Nb2CAs MAX phase [P63/mmc]
functional: r2SCAN, from the optical spectrum
free-carrier plasma frequency ω$_p$: 5.10 eV

Tl$_2$Ba$_2$Si$_2$O$_7$ [R$\bar{3}$m]
functional: DFT-r2SCAN
high-frequency dielectric constant ε$_∞$ (r2SCAN): 3.29

CaCdN [P4/nmm]
functional: phonons alone in PBEsol, at 300 K
electron λ$_{mfp}$(300 K): 10.5 nm

Ti$_2$Ta$_2$CN$_3$ [R$\bar{3}$m]
functional: DFT-r2SCAN
heat of formation: -1.41 eV atom⁻¹

K6CdO4 [P63mc]
functional: DFT-r2SCAN
cell volume per atom: 19.5 Å³ per atom

Rb$_2$ZrO$_3$ (rubidium zirconium oxide) [C2/m]
functional: DFT-r2SCAN
density: 5.04 g/cm3
energy relative to competing phases: 94 meV atom⁻¹
cohesive energy E$_c$: 5.19 eV atom⁻¹

K2PtCl6-type Tl$_2$ZrCl$_6$
functional: r2SCAN+rVV10
average electron effective mass: 2.18 m0

Hf2ZrS6 [P-31m]
functional: DFT-r2SCAN
density: 4.98 g/cm3
energy relative to competing phases: 0 meV atom⁻¹
cohesive energy E$_c$: 5.82 eV atom⁻¹